Computed values

According to r2SCAN, CoScAs (Pnma, No. 62) has a modulus of elasticity in shear of 75 GPa and an E-modulus of 191 GPa.
At the r²SCAN+rVV10 level, BiAgOCl₂ (P2₁/m, No. 11) shows a modulus of elasticity in shear of 22 GPa and an E-modulus of 59 GPa.
According to r2SCAN, RuNaP (P4/nmm, No. 129) has a modulus of elasticity in shear of 44 GPa and an E-modulus of 111 GPa.
At the r2SCAN level, LaPtIn (P-62m) shows a modulus of elasticity in shear of 31 GPa and an E-modulus of 85 GPa.
According to r2SCAN, TaBO₄ (tantalum borate) (I4₁/a, No. 88) has a modulus of elasticity in shear of 159 GPa and an E-modulus of 410 GPa.
At the PBE level, BeYBN (P4/nmm, No. 129) shows a modulus of elasticity in shear of 130 GPa and an E-modulus of 305 GPa.
In the lab, VB2 (P6/mmm) shows a Young's modulus of 510 GPa. At the PBE level, AlB2-type VB2 (P6/mmm) shows a modulus of elasticity in shear of 242 GPa and an E-modulus of 566 GPa.
According to r²SCAN+rVV10, TlCl₂ (P4/nbm, No. 125) has a modulus of elasticity in shear of 6 GPa and an E-modulus of 16 GPa.
At the r2SCAN level, Li2B3N3Se (P321) shows a modulus of elasticity in shear of 48 GPa and an E-modulus of 116 GPa.
At the r2SCAN level, Si2(CN2)N2 (Pc) (no spin) shows a modulus of elasticity in shear of 43 GPa and an E-modulus of 111 GPa.
At the r²SCAN+U level, Co₃BO₆ (P2₁, No. 4) (no spin) shows a modulus of elasticity in shear of 150 GPa and an E-modulus of 375 GPa.
According to PBE, GdN (Fm-3m) has a modulus of elasticity in shear of 104 GPa and an E-modulus of 253 GPa.
At the r2SCAN level, Gd3Nb2N6 (I4/mmm) shows a modulus of elasticity in shear of 82.6 GPa and an E-modulus of 215 GPa.
At the PBE level, NbAs (niobium arsenide) (I4₁md, No. 109) shows a modulus of elasticity in shear of 91 GPa and an E-modulus of 229 GPa.
At the r2SCAN level, Fe₂ZrP₂ (I4/mmm, No. 139) (no spin) shows a modulus of elasticity in shear of 134 GPa and an E-modulus of 335 GPa.
According to PBE, LaGdCu7 (Cmc21) has a modulus of elasticity in shear of 26.7 GPa and an E-modulus of 73 GPa.
At the r²SCAN+rVV10 level, SnOsS (P21/c) shows a modulus of elasticity in shear of 90 GPa and an E-modulus of 222 GPa.
At the r2SCAN level, PtEuSi₂ (Cmcm, No. 63) shows a modulus of elasticity in shear of 53 GPa and an E-modulus of 137 GPa.
According to r2SCAN, ScSe (scandium monoselenide) (P6₃/mmc, No. 194) has a modulus of elasticity in shear of 52 GPa and an E-modulus of 131 GPa.
At the r2SCAN level, InPt₂Y₂ (P4/mbm, No. 127) shows a modulus of elasticity in shear of 38 GPa and an E-modulus of 101 GPa.
According to r2SCAN, ScTe (P63/mmc) (no spin) has a modulus of elasticity in shear of 40 GPa and an E-modulus of 100 GPa.
At the r2SCAN level, BeMnB (Pnma, No. 62) shows a modulus of elasticity in shear of 184 GPa and an E-modulus of 416 GPa.
At the r2SCAN level, Al₂AcGe₂ (P-3m1, No. 164) shows a modulus of elasticity in shear of 36 GPa and an E-modulus of 92 GPa.
According to r2SCAN, CoCr₃B₂ (Fmm2, No. 42) has a modulus of elasticity in shear of 194.7 GPa and an E-modulus of 451 GPa.